First-principles data

Compound  Space group  Theory  Formation enthalpy [eV/atom]  experiment
platinous oxide  Pmmm, No. 47  r²SCAN  -0.41  PtO (P42/mmc): formation enthalpy = -71.2 kJ/mol, or -0.369 eV/atom (298 K)
Hf3Te5  C2/m, No. 12  r²SCAN+rVV10  -0.92  -
Ba2CuTaTe5  P-1, No. 2  r²SCAN  -1.03  -
CoBe2H5  I4, No. 79  r²SCAN  0.13  -
Cu3Zn3In  P21/m, No. 11  r²SCAN  -0.08  -
Fe3CuAl6  P4/mmm, No. 123  r²SCAN  -0.25  -
CuSeO4  Pnma  r²SCAN+rVV10  -0.74  CuSeO4 (phase not stated): formation enthalpy = -114.36 kcal/mol (298 K)
alpha-diiron trioxide  -  r²SCAN+U  -1.70  formation enthalpy = -824.2 kJ/mol (α, 298 K)
Mg2ZrCr  P4/nmm, No. 129  r²SCAN  0.06  -
WMn3Al4Si4  P4/mmm, No. 123  r²SCAN  -0.26  -
Ni2Pd5Zn  I4/mmm, No. 139  r²SCAN  -0.15  -
Y2Fe2O5F2  I41/amd  r²SCAN  -2.89  -
carbon dioxide  P42/mnm, No. 136  r²SCAN  -1.36  -
Mn4Ni7Zn  P4mm  r²SCAN  -0.24  -
V2FeIr  P4/mmm, No. 123  r²SCAN  -0.26  -
SrSc2SiO6  P4/nmm  r²SCAN  -3.24  -
Cu3SiO3  P1, No. 1  r²SCAN  -1.44  -
CuPdTe3  P-3m1  r²SCAN+rVV10  -0.23  -
V2SiSe5  P-1, No. 2  r²SCAN+rVV10  -0.71  -
Al(NO3)2F  C2/c, No. 15  r²SCAN+rVV10  -1.23  -
CsMn2SbBr2  P222, No. 16  r²SCAN  -1.03  -
SrMn2Ge  Pna21, No. 33  r²SCAN  -0.17  -
Ni2NbO5  Pbcn, No. 60  r²SCAN+U  -1.94  -
ReMnGe2  P21/m, No. 11  r²SCAN  -0.02  -
NiB8  Pm, No. 6  r²SCAN  0.06  -
BaSrGa2Se5  C2/c, No. 15  r²SCAN  -1.29  -
BaNiTiO4  I4/mmm, No. 139  r²SCAN+U  -2.75  -
TiW2Ni  P4/nmm, No. 129  r²SCAN  -0.16  -
SiTeS4  P21/c, No. 14  r²SCAN+rVV10  -0.33  -
PtWSe3  P312, No. 149  r²SCAN+rVV10  -0.48  -
Hf3P4  Pm, No. 6  r²SCAN+rVV10  -1.21  -
Sn2TaO6  P-3, No. 147  r²SCAN+rVV10  -2.23  -